Computed values

Q: What does MS2 give for 1T-TiS2 (space group P-3m1, #164)?
A: The theoretical energy gap is 0.23 eV.
In experiments on it, the optical gap is 0.7 eV (C6, 298 K, Ti1+xS2, x near 0).

Q: What does HSE12s give for a (001)-oriented film of Ca2ScO3 (about 10 Å thick ({110} on the underlying cubic axes), with Mg for the outermost Ca)?
A: The theoretical energy gap is 0.00 eV.

Task: estimate the HSE06 result for NaAg3ZrSe2S2 (space group Cmm2, #35).
Answer: theoretical energy gap 2.17 eV

Task: estimate the r2SCAN+rVV10 result for the (100) surface of Pb2Sn2S3Te (space group P-1) (6.9 Å film) (remark: doubtful: the gap is so narrow that the bands may be crossed or inverted).
Answer: theoretical energy gap 0.04 eV